DFT results

MnFe2Pd2Ni7 in Pmm2, +1.5% biaxial strain in the (001) plane by rMS-RPBEl => net magnetic moment μ 1.29 Bohr magnetons per atom
Ta7Co in I4/mmm by PBEsol+SOC => net magnetic moment μ 0.05 Bohr magnetons per atom
CaO6SrVZr in F-43m by DFT-LDA => net magnetic moment μ 0.08 Bohr magnetons per atom
Cr2TiW2N5 in P3m1, P3m1 order with 5% unlike pairs by BEEF-vdW (remark: doubtful) => net magnetic moment μ 0.00 Bohr magnetons per atom
Fe3RuZn4 in P4/mmm by DFT (PBEsol) => net magnetic moment μ 0.93 Bohr magnetons per atom
Cu2FeGaO4 in P-6m2 by DFT (PBEsol) => net magnetic moment μ 0.12 Bohr magnetons per atom
PtU in Cmcm, +1.2% biaxial strain in the (001) plane by WC (remark: doubtful: a label or description may not fit the structure that was computed) => net magnetic moment μ 0.48 Bohr magnetons per atom [measured: unstrained PtU (CrB type, Cmcm): saturation moment per atom 0.113 μB]
MnPt2Zr in I-4m2, spins up-up-down by DFT (PBEsol) => net magnetic moment μ 0.29 Bohr magnetons per atom
Al2CoNi in P4/mmm by r2SCAN meta-GGA => net magnetic moment μ 0.26 Bohr magnetons per atom
HfMn2Al5 in I4/mmm by SOGGA11 => net magnetic moment μ 0.00 Bohr magnetons per atom
Br6Rb2U in Fm-3m by HLE17 => net magnetic moment μ 0.22 Bohr magnetons per atom
O8SnV3 in P2, +1.5% biaxial strain in the (100) plane by DFT (PBEsol) => net magnetic moment μ 0.25 Bohr magnetons per atom
CoNi in Pmma by r2SCAN meta-GGA => net magnetic moment μ 1.32 Bohr magnetons per atom [measured: Co0.5Ni0.5 (alloy, fcc, Fm-3m): saturation moment per atom 1.173 μB (298 K)]
CrPt5 in P4/mmm, +0.5% biaxial strain in the (001) plane by DFT (PBEsol) => net magnetic moment μ 0.09 Bohr magnetons per atom
Fe2Se4Sr in I4/m, +2.4% biaxial strain in the (001) plane by HSE06 hybrid DFT => net magnetic moment μ 0.86 Bohr magnetons per atom
FePdPt2 in Imm2 by DFT (PBEsol) => net magnetic moment μ 0.97 Bohr magnetons per atom
BiMn2Na3O6 in C2 by mBJ => net magnetic moment μ 0.00 Bohr magnetons per atom
C2Si2U3 in I4/mmm by HISS (remark: doubtful: it relaxed to a cell whose proportions differ from the given one's by over 8%) => net magnetic moment μ 1.03 Bohr magnetons per atom
AlCu2Ti in P4/mmm by r2SCAN meta-GGA => net magnetic moment μ 0.23 Bohr magnetons per atom
Fe14AlSn in Cmmm by HSE06 hybrid DFT => net magnetic moment μ 2.49 Bohr magnetons per atom
S8Ta2TiV in P2/m, on the lattice of HfTa2VS8 by HSE06+D3(BJ) => net magnetic moment μ 0.15 Bohr magnetons per atom
K2CuC2O6 in Fdd2, at 9 GPa by HISS => net magnetic moment μ 0.09 Bohr magnetons per atom
O6VW2 in P42/mnm by DFT-LDA => net magnetic moment μ 0.19 Bohr magnetons per atom
LuMn6Se8 in Fm-3m by PBEsol+SOC (remark: not the ground state) => net magnetic moment μ 1.69 Bohr magnetons per atom